Computed values

In2HfO5 (Pnma), temperature: 300, mass of: Hf, mass: 47.9
functional: Boltzmann equation in r2SCAN, with Hf's mass set to 47.9
r2SCAN Boltzmann-transport lattice thermal conductivity κ_lat at room temperature, averaged over x, y and z, with the mass of one element artificially changed: 2.67 W m⁻¹ K⁻¹
maximum directional κL at room temperature from the r2SCAN phonon Boltzmann transport equation with one element's mass modified: 2.92 W m⁻¹ K⁻¹
κ_lat along the lowest-conductivity axis (T = 300 K, BTE, r²SCAN, mass of one atomic species changed): 2.21 W m⁻¹ K⁻¹
κL,max/κL,min at room temperature (r²SCAN, BTE, mass of one element modified): 1.32
κ_lat (avg., isotopically pure, 300 K, r2SCAN-BTE, mass of one element modified): 2.68 W m⁻¹ K⁻¹
mean relative phonon linewidth at room temperature (BTE, r2SCAN, one element's mass changed): 5.69 %

trirutile MgSb₂O₆, temperature: 300, mass of: Mg, mass: 121.8
functional: Boltzmann equation in r2SCAN, with Mg's mass set to 121.8
r2SCAN Boltzmann-transport lattice thermal conductivity κ_lat at room temperature, averaged over x, y and z, with the mass of one element artificially changed: 26.17 W m⁻¹ K⁻¹
maximum directional κL at room temperature from the r2SCAN phonon Boltzmann transport equation with one element's mass modified: 27.91 W m⁻¹ K⁻¹
κ_lat along the lowest-conductivity axis (T = 300 K, BTE, r²SCAN, mass of one atomic species changed): 25.30 W m⁻¹ K⁻¹
κL,max/κL,min at room temperature (r²SCAN, BTE, mass of one element modified): 1.10
κ_lat (avg., isotopically pure, 300 K, r2SCAN-BTE, mass of one element modified): 27.99 W m⁻¹ K⁻¹
mean relative phonon linewidth at room temperature (BTE, r2SCAN, one element's mass changed): 0.67 %

SrCrReO6 (P312), temperature: 300, mass of: Re, mass: 52.0
functional: Boltzmann equation in r2SCAN, with Re's mass set to 52
remark: without scattering by spins
r2SCAN Boltzmann-transport lattice thermal conductivity κ_lat at room temperature, averaged over x, y and z, with the mass of one element artificially changed: 5.07 W m⁻¹ K⁻¹
maximum directional κL at room temperature from the r2SCAN phonon Boltzmann transport equation with one element's mass modified: 5.85 W m⁻¹ K⁻¹
κ_lat along the lowest-conductivity axis (T = 300 K, BTE, r²SCAN, mass of one atomic species changed): 3.49 W m⁻¹ K⁻¹
κL,max/κL,min at room temperature (r²SCAN, BTE, mass of one element modified): 1.68
κ_lat (avg., isotopically pure, 300 K, r2SCAN-BTE, mass of one element modified): 5.08 W m⁻¹ K⁻¹
lattice thermal conductivity along the a axis at room temperature from the Boltzmann transport equation in r2SCAN with the atomic mass of one element changed: 5.85 W m⁻¹ K⁻¹

MgAl₂GeN₄ (Pmn2₁), temperature: 300, mass of: Ge, mass: 27.0
functional: Boltzmann equation in r2SCAN, with Ge's mass set to 27
r2SCAN Boltzmann-transport lattice thermal conductivity κ_lat at room temperature, averaged over x, y and z, with the mass of one element artificially changed: 118.02 W m⁻¹ K⁻¹
maximum directional κL at room temperature from the r2SCAN phonon Boltzmann transport equation with one element's mass modified: 124.13 W m⁻¹ K⁻¹
κ_lat along the lowest-conductivity axis (T = 300 K, BTE, r²SCAN, mass of one atomic species changed): 114.92 W m⁻¹ K⁻¹
κL,max/κL,min at room temperature (r²SCAN, BTE, mass of one element modified): 1.08
κ_lat (avg., isotopically pure, 300 K, r2SCAN-BTE, mass of one element modified): 125.17 W m⁻¹ K⁻¹
mean relative phonon linewidth at room temperature (BTE, r2SCAN, one element's mass changed): 0.27 %

chalcopyrite ZnSiP₂ (I4̄2d), temperature: 300, mass of: Si, mass: 72.6
functional: Boltzmann equation in r2SCAN, with Si's mass set to 72.6
r2SCAN Boltzmann-transport lattice thermal conductivity κ_lat at room temperature, averaged over x, y and z, with the mass of one element artificially changed: 41.79 W m⁻¹ K⁻¹
maximum directional κL at room temperature from the r2SCAN phonon Boltzmann transport equation with one element's mass modified: 42.43 W m⁻¹ K⁻¹
κ_lat along the lowest-conductivity axis (T = 300 K, BTE, r²SCAN, mass of one atomic species changed): 41.47 W m⁻¹ K⁻¹
κL,max/κL,min at room temperature (r²SCAN, BTE, mass of one element modified): 1.02
κ_lat (avg., isotopically pure, 300 K, r2SCAN-BTE, mass of one element modified): 43.75 W m⁻¹ K⁻¹
mean relative phonon linewidth at room temperature (BTE, r2SCAN, one element's mass changed): 0.82 %

stannite CuZn2InS4 (I-42m), temperature: 300, mass of: S, mass: 12.0
functional: Boltzmann equation in r2SCAN, with S's mass set to 12
r2SCAN Boltzmann-transport lattice thermal conductivity κ_lat at room temperature, averaged over x, y and z, with the mass of one element artificially changed: 15.12 W m⁻¹ K⁻¹
maximum directional κL at room temperature from the r2SCAN phonon Boltzmann transport equation with one element's mass modified: 15.40 W m⁻¹ K⁻¹
κ_lat along the lowest-conductivity axis (T = 300 K, BTE, r²SCAN, mass of one atomic species changed): 14.57 W m⁻¹ K⁻¹
κL,max/κL,min at room temperature (r²SCAN, BTE, mass of one element modified): 1.06
κ_lat (avg., isotopically pure, 300 K, r2SCAN-BTE, mass of one element modified): 15.44 W m⁻¹ K⁻¹
mean relative phonon linewidth at room temperature (BTE, r2SCAN, one element's mass changed): 1.31 %

Ag2O3 (Fdd2), temperature: 300, mass of: O, mass: 108.0
functional: Boltzmann equation in r2SCAN, with O's mass set to 108
r2SCAN Boltzmann-transport lattice thermal conductivity κ_lat at room temperature, averaged over x, y and z, with the mass of one element artificially changed: 8.10 W m⁻¹ K⁻¹
maximum directional κL at room temperature from the r2SCAN phonon Boltzmann transport equation with one element's mass modified: 9.85 W m⁻¹ K⁻¹
κ_lat along the lowest-conductivity axis (T = 300 K, BTE, r²SCAN, mass of one atomic species changed): 5.14 W m⁻¹ K⁻¹
κL,max/κL,min at room temperature (r²SCAN, BTE, mass of one element modified): 1.92
κ_lat (avg., isotopically pure, 300 K, r2SCAN-BTE, mass of one element modified): 8.13 W m⁻¹ K⁻¹
mean relative phonon linewidth at room temperature (BTE, r2SCAN, one element's mass changed): 0.70 %

NaSbTeO6 (P-31c), temperature: 300, mass of: Sb, mass: 74.9
functional: Boltzmann equation in r2SCAN, with Sb's mass set to 74.9
r2SCAN Boltzmann-transport lattice thermal conductivity κ_lat at room temperature, averaged over x, y and z, with the mass of one element artificially changed: 11.80 W m⁻¹ K⁻¹
maximum directional κL at room temperature from the r2SCAN phonon Boltzmann transport equation with one element's mass modified: 16.79 W m⁻¹ K⁻¹
κ_lat along the lowest-conductivity axis (T = 300 K, BTE, r²SCAN, mass of one atomic species changed): 1.83 W m⁻¹ K⁻¹
κL,max/κL,min at room temperature (r²SCAN, BTE, mass of one element modified): 9.17
κ_lat (avg., isotopically pure, 300 K, r2SCAN-BTE, mass of one element modified): 11.99 W m⁻¹ K⁻¹
mean relative phonon linewidth at room temperature (BTE, r2SCAN, one element's mass changed): 1.31 %

Sr₂ScSbO₆ (P2₁/c), temperature: 300, mass of: Sr, mass: 40.1
functional: Boltzmann equation in r2SCAN, with Sr's mass set to 40.1
r2SCAN Boltzmann-transport lattice thermal conductivity κ_lat at room temperature, averaged over x, y and z, with the mass of one element artificially changed: 4.26 W m⁻¹ K⁻¹
maximum directional κL at room temperature from the r2SCAN phonon Boltzmann transport equation with one element's mass modified: 4.54 W m⁻¹ K⁻¹
κ_lat along the lowest-conductivity axis (T = 300 K, BTE, r²SCAN, mass of one atomic species changed): 3.97 W m⁻¹ K⁻¹
κL,max/κL,min at room temperature (r²SCAN, BTE, mass of one element modified): 1.14
κ_lat (avg., isotopically pure, 300 K, r2SCAN-BTE, mass of one element modified): 4.26 W m⁻¹ K⁻¹
mean relative phonon linewidth at room temperature (BTE, r2SCAN, one element's mass changed): 2.27 %

Ga8SbP7 (F-43m), temperature: 300, mass of: Sb, mass: 31.0
functional: Boltzmann equation in r2SCAN, with Sb's mass set to 31
r2SCAN Boltzmann-transport lattice thermal conductivity κ_lat at room temperature, averaged over x, y and z, with the mass of one element artificially changed: 55.80 W m⁻¹ K⁻¹
maximum directional κL at room temperature from the r2SCAN phonon Boltzmann transport equation with one element's mass modified: 55.80 W m⁻¹ K⁻¹
κ_lat along the lowest-conductivity axis (T = 300 K, BTE, r²SCAN, mass of one atomic species changed): 55.80 W m⁻¹ K⁻¹
κL,max/κL,min at room temperature (r²SCAN, BTE, mass of one element modified): 1.00
κ_lat (avg., isotopically pure, 300 K, r2SCAN-BTE, mass of one element modified): 59.19 W m⁻¹ K⁻¹
mean relative phonon linewidth at room temperature (BTE, r2SCAN, one element's mass changed): 0.61 %

chalcopyrite CuAlS₂, temperature: 300, mass of: S, mass: 127.6
functional: Boltzmann equation in r2SCAN, with S's mass set to 127.6
r2SCAN Boltzmann-transport lattice thermal conductivity κ_lat at room temperature, averaged over x, y and z, with the mass of one element artificially changed: 9.20 W m⁻¹ K⁻¹
maximum directional κL at room temperature from the r2SCAN phonon Boltzmann transport equation with one element's mass modified: 9.49 W m⁻¹ K⁻¹
κ_lat along the lowest-conductivity axis (T = 300 K, BTE, r²SCAN, mass of one atomic species changed): 9.06 W m⁻¹ K⁻¹
κL,max/κL,min at room temperature (r²SCAN, BTE, mass of one element modified): 1.05
κ_lat (avg., isotopically pure, 300 K, r2SCAN-BTE, mass of one element modified): 9.27 W m⁻¹ K⁻¹
mean relative phonon linewidth at room temperature (BTE, r2SCAN, one element's mass changed): 1.50 %

LiAgO (I4/mmm), temperature: 300, mass of: Ag, mass: 27.0
functional: Boltzmann equation in r2SCAN, with Ag's mass set to 27
r2SCAN Boltzmann-transport lattice thermal conductivity κ_lat at room temperature, averaged over x, y and z, with the mass of one element artificially changed: 6.51 W m⁻¹ K⁻¹
maximum directional κL at room temperature from the r2SCAN phonon Boltzmann transport equation with one element's mass modified: 6.63 W m⁻¹ K⁻¹
κ_lat along the lowest-conductivity axis (T = 300 K, BTE, r²SCAN, mass of one atomic species changed): 6.46 W m⁻¹ K⁻¹
κL,max/κL,min at room temperature (r²SCAN, BTE, mass of one element modified): 1.03
κ_lat (avg., isotopically pure, 300 K, r2SCAN-BTE, mass of one element modified): 6.55 W m⁻¹ K⁻¹
mean relative phonon linewidth at room temperature (BTE, r2SCAN, one element's mass changed): 3.21 %

PrGeH (Cmcm), temperature: 300, mass of: H, mass: 16.0
functional: Boltzmann equation in r2SCAN, with H's mass set to 16
remark: without scattering by electrons; metallic, and in good metals electrons carry most of the heat; the lattice part leaves out scattering by electrons, so may be too high
r2SCAN Boltzmann-transport lattice thermal conductivity κ_lat at room temperature, averaged over x, y and z, with the mass of one element artificially changed: 8.52 W m⁻¹ K⁻¹
maximum directional κL at room temperature from the r2SCAN phonon Boltzmann transport equation with one element's mass modified: 10.98 W m⁻¹ K⁻¹
κ_lat along the lowest-conductivity axis (T = 300 K, BTE, r²SCAN, mass of one atomic species changed): 5.62 W m⁻¹ K⁻¹
κL,max/κL,min at room temperature (r²SCAN, BTE, mass of one element modified): 1.95
κ_lat (avg., isotopically pure, 300 K, r2SCAN-BTE, mass of one element modified): 8.70 W m⁻¹ K⁻¹
lattice thermal conductivity along the a axis at room temperature from the Boltzmann transport equation in r2SCAN with the atomic mass of one element changed: 8.96 W m⁻¹ K⁻¹

HgCd2O3 (R-3m), temperature: 300, mass of: Hg, mass: 50.0
functional: Boltzmann equation in r2SCAN, with Hg's mass set to 50
r2SCAN Boltzmann-transport lattice thermal conductivity κ_lat at room temperature, averaged over x, y and z, with the mass of one element artificially changed: 6.40 W m⁻¹ K⁻¹
maximum directional κL at room temperature from the r2SCAN phonon Boltzmann transport equation with one element's mass modified: 7.90 W m⁻¹ K⁻¹
κ_lat along the lowest-conductivity axis (T = 300 K, BTE, r²SCAN, mass of one atomic species changed): 5.66 W m⁻¹ K⁻¹
κL,max/κL,min at room temperature (r²SCAN, BTE, mass of one element modified): 1.40
κ_lat (avg., isotopically pure, 300 K, r2SCAN-BTE, mass of one element modified): 6.46 W m⁻¹ K⁻¹
mean relative phonon linewidth at room temperature (BTE, r2SCAN, one element's mass changed): 4.14 %

AlGeO3 (P-31m), temperature: 300, mass of: Al, mass: 69.7
functional: Boltzmann equation in r2SCAN, with Al's mass set to 69.7
r2SCAN Boltzmann-transport lattice thermal conductivity κ_lat at room temperature, averaged over x, y and z, with the mass of one element artificially changed: 40.25 W m⁻¹ K⁻¹
maximum directional κL at room temperature from the r2SCAN phonon Boltzmann transport equation with one element's mass modified: 47.36 W m⁻¹ K⁻¹
κ_lat along the lowest-conductivity axis (T = 300 K, BTE, r²SCAN, mass of one atomic species changed): 26.03 W m⁻¹ K⁻¹
κL,max/κL,min at room temperature (r²SCAN, BTE, mass of one element modified): 1.82
κ_lat (avg., isotopically pure, 300 K, r2SCAN-BTE, mass of one element modified): 41.01 W m⁻¹ K⁻¹
mean relative phonon linewidth at room temperature (BTE, r2SCAN, one element's mass changed): 0.80 %

chalcopyrite CuGaTe2 (I-42d), temperature: 300, mass of: Ga, mass: 27.0
functional: Boltzmann equation in r2SCAN+rVV10, with Ga's mass set to 27
r2SCAN Boltzmann-transport lattice thermal conductivity κ_lat at room temperature, averaged over x, y and z, with the mass of one element artificially changed: 12.31 W m⁻¹ K⁻¹
maximum directional κL at room temperature from the r2SCAN phonon Boltzmann transport equation with one element's mass modified: 12.53 W m⁻¹ K⁻¹
κ_lat along the lowest-conductivity axis (T = 300 K, BTE, r²SCAN, mass of one atomic species changed): 11.87 W m⁻¹ K⁻¹
κL,max/κL,min at room temperature (r²SCAN, BTE, mass of one element modified): 1.06
κ_lat (avg., isotopically pure, 300 K, r2SCAN-BTE, mass of one element modified): 12.70 W m⁻¹ K⁻¹
mean relative phonon linewidth at room temperature (BTE, r2SCAN, one element's mass changed): 0.88 %

BiScS₃ (Pnma), temperature: 300, mass of: Sc, mass: 114.8
functional: Boltzmann equation in r2SCAN+rVV10, with Sc's mass set to 114.8
r2SCAN Boltzmann-transport lattice thermal conductivity κ_lat at room temperature, averaged over x, y and z, with the mass of one element artificially changed: 2.24 W m⁻¹ K⁻¹
maximum directional κL at room temperature from the r2SCAN phonon Boltzmann transport equation with one element's mass modified: 4.06 W m⁻¹ K⁻¹
κ_lat along the lowest-conductivity axis (T = 300 K, BTE, r²SCAN, mass of one atomic species changed): 1.15 W m⁻¹ K⁻¹
κL,max/κL,min at room temperature (r²SCAN, BTE, mass of one element modified): 3.53
κ_lat (avg., isotopically pure, 300 K, r2SCAN-BTE, mass of one element modified): 2.25 W m⁻¹ K⁻¹
mean relative phonon linewidth at room temperature (BTE, r2SCAN, one element's mass changed): 2.34 %

La₂Sn₂O₇ (Fd3̄m), temperature: 300, mass of: La, mass: 164.9
functional: Boltzmann equation in r2SCAN, with La's mass set to 164.9
r2SCAN Boltzmann-transport lattice thermal conductivity κ_lat at room temperature, averaged over x, y and z, with the mass of one element artificially changed: 6.77 W m⁻¹ K⁻¹
maximum directional κL at room temperature from the r2SCAN phonon Boltzmann transport equation with one element's mass modified: 6.77 W m⁻¹ K⁻¹
κ_lat along the lowest-conductivity axis (T = 300 K, BTE, r²SCAN, mass of one atomic species changed): 6.77 W m⁻¹ K⁻¹
κL,max/κL,min at room temperature (r²SCAN, BTE, mass of one element modified): 1.00
κ_lat (avg., isotopically pure, 300 K, r2SCAN-BTE, mass of one element modified): 6.80 W m⁻¹ K⁻¹
mean relative phonon linewidth at room temperature (BTE, r2SCAN, one element's mass changed): 2.10 %

HgGaSbTe (R3m), temperature: 300, mass of: Hg, mass: 112.4
functional: Boltzmann equation in r2SCAN+rVV10, with Hg's mass set to 112.4
remark: without scattering by electrons
r2SCAN Boltzmann-transport lattice thermal conductivity κ_lat at room temperature, averaged over x, y and z, with the mass of one element artificially changed: 2.17 W m⁻¹ K⁻¹
maximum directional κL at room temperature from the r2SCAN phonon Boltzmann transport equation with one element's mass modified: 2.42 W m⁻¹ K⁻¹
κ_lat along the lowest-conductivity axis (T = 300 K, BTE, r²SCAN, mass of one atomic species changed): 1.67 W m⁻¹ K⁻¹
κL,max/κL,min at room temperature (r²SCAN, BTE, mass of one element modified): 1.45
κ_lat (avg., isotopically pure, 300 K, r2SCAN-BTE, mass of one element modified): 2.18 W m⁻¹ K⁻¹
lattice thermal conductivity along the a axis at room temperature from the Boltzmann transport equation in r2SCAN with the atomic mass of one element changed: 2.42 W m⁻¹ K⁻¹

MgHgSi₂As₄ (I4̄), temperature: 300, grain: 50, mass of: Hg, mass: 24.3
functional: Boltzmann equation in r2SCAN, with Hg's mass set to 24.3
r2SCAN Boltzmann-transport lattice thermal conductivity κ_lat at room temperature, averaged over x, y and z, with the mass of one element artificially changed: 9.21 W m⁻¹ K⁻¹
maximum directional κL at room temperature from the r2SCAN phonon Boltzmann transport equation with one element's mass modified: 9.75 W m⁻¹ K⁻¹
κ_lat along the lowest-conductivity axis (T = 300 K, BTE, r²SCAN, mass of one atomic species changed): 8.11 W m⁻¹ K⁻¹
κL,max/κL,min at room temperature (r²SCAN, BTE, mass of one element modified): 1.20
κ_lat (avg., isotopically pure, 300 K, r2SCAN-BTE, mass of one element modified): 9.26 W m⁻¹ K⁻¹
mean relative phonon linewidth at room temperature (BTE, r2SCAN, one element's mass changed): 0.98 %

TlLaS₂ (R3̄m), temperature: 300, mass of: S, mass: 79.0
functional: Boltzmann equation in r2SCAN, with S's mass set to 79
r2SCAN Boltzmann-transport lattice thermal conductivity κ_lat at room temperature, averaged over x, y and z, with the mass of one element artificially changed: 1.16 W m⁻¹ K⁻¹
maximum directional κL at room temperature from the r2SCAN phonon Boltzmann transport equation with one element's mass modified: 1.38 W m⁻¹ K⁻¹
κ_lat along the lowest-conductivity axis (T = 300 K, BTE, r²SCAN, mass of one atomic species changed): 0.71 W m⁻¹ K⁻¹
κL,max/κL,min at room temperature (r²SCAN, BTE, mass of one element modified): 1.95
κ_lat (avg., isotopically pure, 300 K, r2SCAN-BTE, mass of one element modified): 1.16 W m⁻¹ K⁻¹
mean relative phonon linewidth at room temperature (BTE, r2SCAN, one element's mass changed): 5.01 %

spinel MgRh₂O₄ (Fd3̄m), temperature: 300, mass of: Mg, mass: 65.4
functional: Boltzmann equation in r2SCAN, with Mg's mass set to 65.4
r2SCAN Boltzmann-transport lattice thermal conductivity κ_lat at room temperature, averaged over x, y and z, with the mass of one element artificially changed: 49.49 W m⁻¹ K⁻¹
maximum directional κL at room temperature from the r2SCAN phonon Boltzmann transport equation with one element's mass modified: 49.49 W m⁻¹ K⁻¹
κ_lat along the lowest-conductivity axis (T = 300 K, BTE, r²SCAN, mass of one atomic species changed): 49.49 W m⁻¹ K⁻¹
κL,max/κL,min at room temperature (r²SCAN, BTE, mass of one element modified): 1.00
κ_lat (avg., isotopically pure, 300 K, r2SCAN-BTE, mass of one element modified): 52.90 W m⁻¹ K⁻¹
mean relative phonon linewidth at room temperature (BTE, r2SCAN, one element's mass changed): 0.32 %

Mg3ZnS4 (P-43m), temperature: 300, grain: 20, mass of: Mg, mass: 65.4
functional: Boltzmann equation in r2SCAN, with Mg's mass set to 65.4
r2SCAN Boltzmann-transport lattice thermal conductivity κ_lat at room temperature, averaged over x, y and z, with the mass of one element artificially changed: 24.53 W m⁻¹ K⁻¹
maximum directional κL at room temperature from the r2SCAN phonon Boltzmann transport equation with one element's mass modified: 24.53 W m⁻¹ K⁻¹
κ_lat along the lowest-conductivity axis (T = 300 K, BTE, r²SCAN, mass of one atomic species changed): 24.53 W m⁻¹ K⁻¹
κL,max/κL,min at room temperature (r²SCAN, BTE, mass of one element modified): 1.00
κ_lat (avg., isotopically pure, 300 K, r2SCAN-BTE, mass of one element modified): 26.48 W m⁻¹ K⁻¹
mean relative phonon linewidth at room temperature (BTE, r2SCAN, one element's mass changed): 1.46 %

Al₂BiAs (I4̄2d), temperature: 300, mass of: Bi, mass: 74.9
functional: Boltzmann equation in r2SCAN+rVV10, with Bi's mass set to 74.9
r2SCAN Boltzmann-transport lattice thermal conductivity κ_lat at room temperature, averaged over x, y and z, with the mass of one element artificially changed: 43.50 W m⁻¹ K⁻¹
maximum directional κL at room temperature from the r2SCAN phonon Boltzmann transport equation with one element's mass modified: 44.99 W m⁻¹ K⁻¹
κ_lat along the lowest-conductivity axis (T = 300 K, BTE, r²SCAN, mass of one atomic species changed): 40.52 W m⁻¹ K⁻¹
κL,max/κL,min at room temperature (r²SCAN, BTE, mass of one element modified): 1.11
κ_lat (avg., isotopically pure, 300 K, r2SCAN-BTE, mass of one element modified): 43.50 W m⁻¹ K⁻¹
mean relative phonon linewidth at room temperature (BTE, r2SCAN, one element's mass changed): 0.30 %